DFT results

the reaction MoHCp(CO)3* → MoHCp(CO)2* + CO* on Mo(110) precovered with 11.4 H per nm² (A = 1.75 nm²) was studied in rev-vdW-DF2 (remark: this method missed its lab check on clean surfaces' barriers; it may split as it lands; the saddle has no imaginary mode on a rigid slab; DFT didn't follow the whole path; the saddle is mainly another motion than the bond's breaking), where its activation barrier from the adsorbed reactant equals 0.06 eV.

the reaction Rh(acac)(CO)2* → Rh(CH3C(O)CHC(CH2)O)(CO)2* + H* on Rh(211) precovered with 7.9 NH per nm² (1.78 nm² cell, acac: acetylacetonate) was studied in optB88-vdW//rev-vdW-DF2 (remark: the same calculation in rev-vdW-DF2 missed its lab check on clean surfaces' barriers), where its activation barrier from the adsorbed reactant equals 1.71 eV and its energy of the transition state relative to the gas-phase reactant equals -0.34 eV.